1. Y3U2Ru4 (space group C2/m, No. 12): r2SCAN density 10.72 g/cm³, energy above competing phases 221 meV/atom, cohesive energy 5.66 eV/atom, states at Fermi level 0.80 per eV per atom
2. AgAuS (space group P21/m): r2SCAN density 8.16 g/cm³, energy above competing phases 53 meV/atom, cohesive energy 3.16 eV/atom [measured: AgAuS (petrovskaite): density = 9.44 g/cm³ (X-ray density)]
3. In2Ga4O9 (space group P-3c1, No. 165): r2SCAN density 6.80 g/cm³, energy above competing phases 51 meV/atom, cohesive energy 4.74 eV/atom
4. Bi3InS6 (space group P21/m, No. 11): r2SCAN density 5.79 g/cm³, energy above competing phases 41 meV/atom, cohesive energy 3.15 eV/atom
5. KCuTe2 (space group P21/c, No. 14): r2SCAN+rVV10 density 4.63 g/cm³, energy above competing phases 76 meV/atom, cohesive energy 3.02 eV/atom
6. Ba2SrTeO6 (space group Fm-3m, No. 225): r2SCAN density 6.11 g/cm³, energy above competing phases 8 meV/atom, cohesive energy 5.07 eV/atom
7. SnGe4O9 (space group C2, No. 5): r2SCAN+rVV10 density 5.19 g/cm³, energy above competing phases 98 meV/atom, cohesive energy 4.99 eV/atom
8. Ag15AuSn8Te16Se8 (space group P1, No. 1): r2SCAN+rVV10 density 6.08 g/cm³, energy above competing phases 69 meV/atom, cohesive energy 3.08 eV/atom
9. Na2GeO3 (sodium germanate) (space group Cmc21, No. 36): r2SCAN+rVV10 density 3.40 g/cm³, energy above competing phases -52 meV/atom, cohesive energy 4.46 eV/atom [measured: density = 3.31 g/cm³ (295 K)]
10. ThFeAl4 (space group Pmma, No. 51): r2SCAN density 6.18 g/cm³, energy above competing phases 25 meV/atom, cohesive energy 4.53 eV/atom, states at Fermi level 0.22 per eV per atom
11. V6Ni16Si7 (space group Fm-3m, No. 225): r2SCAN density 7.20 g/cm³, energy above competing phases -19 meV/atom, cohesive energy 5.16 eV/atom, states at Fermi level 0.64 per eV per atom
12. Nb2PdTe6 (space group C2/m): vdW-DF3-opt2 density 7.33 g/cm³, energy above competing phases 22 meV/atom, states at Fermi level 0.24 per eV per atom